With harmonic transition-state theory on optB88-vdW//rev-vdW-DF2, we obtain for the reaction Ru(chd)(CO)3* → Ru(chd)(CO)2* + CO* on Ru(10-15) precovered with 5.9 NH per nm² (1.69 nm² cell, chd: 1,3-cyclohexadiene) (remark: the same calculation in rev-vdW-DF2 missed its lab check on clean surfaces' barriers; the layer rearranges into a higher form than its reference, and a lower one may exist; the search may have missed a lower arrangement of the layer; may be too fast, as any rise to the separated fragments isn't counted) a common logarithm of the reaction probability per surface collision from the gas phase at 300 °C, layer blocking not included of 0.0.
Calculations on the reaction (CH3)2NNH2* → N(CH3)2* + NH2* on Ir(111) precovered with 1.9 (MeCp) per nm² (1.61 nm² cell) with harmonic transition-state theory on r2SCAN+rVV10//rev-vdW-DF2 (remark: the same calculation in rev-vdW-DF2 missed its lab check on clean surfaces' barriers; any barrier to entering the layer is left out; may be too fast, as any rise to the separated fragments isn't counted) yield a common logarithm of the reaction probability per surface collision from the gas phase at 300 °C, layer blocking not included of 0.0.
Calculations on MoO2Cl2* → MoOCl2* + O* on Mo(321) precovered with 7.2 CH3/nm² (surface cell area 1.11 nm²) with harmonic transition-state theory on rev-vdW-DF2 (remark: this method missed its lab check on clean surfaces' barriers; the saddle has no imaginary mode on a rigid slab; the layer rearranges into a higher form than its reference, and a lower one may exist; the search may have missed a lower arrangement of the layer; may be too fast, as any rise to the separated fragments isn't counted) yield a common logarithm of the reaction probability per surface collision from the gas phase at 300 °C, layer blocking not included of 0.0.
With harmonic transition-state theory on RPBE//rev-vdW-DF2, we obtain for the dissociation of adsorbed HCHO into adsorbed HCO and H on the Rh(111) surface precovered with 1.9 MeCp ligands per nm² (surface cell area 1.57 nm²) (remark: any barrier to entering the layer is left out) a common logarithm of the reaction probability per surface collision from the gas phase at 300 °C, layer blocking not included of -2.7.
With harmonic transition-state theory on r2SCAN+rVV10//rev-vdW-DF2, we obtain for the reaction Si2H6* → SiH3SiH2* + H* on Si-terminated tetragonal MoSi2(112) precovered with 9.7 CO per nm² (surface cell area 1.24 nm²) (remark: the same calculation in rev-vdW-DF2 missed its lab check on clean surfaces' barriers; the layer has a lower arrangement that the search missed; the surface itself rearranges; the layer rearranges into a higher form than its reference, and a lower one may exist; may include a further rebuilding of the surface; a lower path may have been missed; any barrier to entering the layer is left out) a common logarithm of the reaction probability per surface collision from the gas phase at 300 °C, layer blocking not included of -24.4.